Cu (space group Fm-3m), Cr substituting for Cu, 1 in 27 by DFT (r2SCAN) (remark: doubtful) → spin polarisation near the Fermi level -4.15 %
rhombohedral RuNiCu2 (space group R3m, #160), (11-20) facet, 3.9 Å film by hybrid DFT (HSE06) → spin polarisation near the Fermi level -12.55 %, largest spin moment on one atom 1.548 μB
rhombohedral Ni2CuAl (space group R-3m, #166), Si_Al, 25% Si by DFT (PBEsol) (remark: doubtful: the average over energy may be far from the value at the Fermi level itself, and can even change the other way) → spin polarisation near the Fermi level -15.97 %
rhombohedral Ta3MoVSe10 (space group R3m, #160), Vac_Se⁰ (site 2 of 10), 45-atom cell by r2SCAN+rVV10 (remark: doubtful) → spin polarisation near the Fermi level -3.71 %, net spin moment of the cell 11.79 μB
cubic Ni8N (space group Fm-3m, #225), (111) facet, 4.1 Å film by DFT (r2SCAN) (remark: doubtful) → spin polarisation near the Fermi level -32.67 %, largest spin moment on one atom 1.005 μB
cubic Li6FeCl8 (space group Fm-3m, #225) by DFT (r2SCAN) → spin polarisation near the Fermi level -100 %, largest spin moment on one atom 3.603 μB
tetragonal Ni8Ge (space group I4/mmm, #139) by DFT (r2SCAN) (remark: doubtful: the average over energy may be far from the value at the Fermi level itself, and can even change the other way) → spin polarisation near the Fermi level -59.04 %
Heusler FeCo2Ge, Ag_Fe, 1 in 8 by DFT (r2SCAN) (remark: doubtful) → spin polarisation near the Fermi level 21.67 %
tetragonal VPd3Au12 (space group P4/mmm, #123), neutral vanadium interstitial, 32-atom cell by DFT (PBEsol) → spin polarisation near the Fermi level 14.19 %, net spin moment of the cell 2.991 μB, largest spin moment on one atom 2.425 μB